A Zn atom (bonded to 5 O; 3.05 Å from the defect) at interstitial H (charge -1; as H on metal; nearest metals Zn at 1.6 Å, Zn at 1.9 Å, Zn at 2.8 Å, Zn at 3.0 Å and In at 3.1 Å) in amorphous 2:1:3 indium-gallium-zinc oxide was studied in DFT (r2SCAN) (remark: not checked against measurements; a learned potential made the glass; the structure isn't a minimum in HSE06; usually not the lowest form at this charge; without the cell's charged background, about 0.2 eV higher per unit of positive charge; with the core hole its sign may differ), where its initial-state Zn 1s core-level shift (CLS) from the mean Zn binding energy in the defect-free film equals 0.33 eV and its defect-induced initial-state shift in the Zn 1s binding energy of the same atom equals 0.12 eV.

A Zn atom (bonded to 4 O; 2.89 Å from the defect) at an O vacancy holding one H (charge -1; as H on metal; the missing O was bonded to 1 In, 1 Ga and 2 Zn; nearest metals In at 1.4 Å, In at 2.1 Å, In at 2.1 Å, Zn at 3.0 Å and Ga at 3.4 Å) in amorphous In-Ga-Zn oxide (In:Ga:Zn = 4:2:3) was studied in DFT (r2SCAN) (remark: not checked against measurements; a learned potential made the glass; metals trap two of the electrons, and in HSE06 such forms are almost never as stable as charge +1; without the cell's charged background, about 0.2 eV higher per unit of positive charge; with the core hole its sign may differ), where its initial-state Zn 1s core-level shift (CLS) from the mean Zn binding energy in the defect-free film equals 0.11 eV and its defect-induced initial-state shift in the Zn 1s binding energy of the same atom equals -0.24 eV.

Within DFT (r2SCAN), a Zn atom (bonded to 4 O; 2.60 Å from the defect) at an O vacancy holding two H (charge +2; as one H on metal and a hydroxyl; the missing O was bonded to 3 Ga; nearest metals Ga at 1.8 Å, Ga at 1.9 Å, Ga at 2.2 Å, Ga at 3.4 Å and Ga at 3.7 Å) in amorphous Ga-Zn oxide (Ga:Zn = 5:1) (remark: not checked against measurements; a learned potential made the glass; without the cell's charged background, about 0.2 eV higher per unit of positive charge; with the core hole its sign may differ) is found to have an initial-state Zn 1s core-level shift (CLS) from the mean Zn binding energy in the defect-free film of 0.49 eV and a defect-induced initial-state shift in the Zn 1s binding energy of the same atom of 0.55 eV.

A Zn atom (bonded to 4 O; 3.25 Å from the defect) at interstitial H (charge -1; as H on metal; nearest metals Zn at 1.6 Å, Ga at 2.6 Å, Zn at 2.6 Å, Zn at 3.0 Å and Ga at 3.1 Å) in a-Ga-Zn-O (cation ratio Ga:Zn = 1:1) was studied in DFT (r2SCAN) (remark: not checked against measurements; a learned potential made the glass; usually not the lowest form at this charge; without the cell's charged background, about 0.2 eV higher per unit of positive charge; with the core hole its sign may differ), where its initial-state Zn 1s core-level shift (CLS) from the mean Zn binding energy in the defect-free film equals 0.38 eV and its defect-induced initial-state shift in the Zn 1s binding energy of the same atom equals 0.04 eV.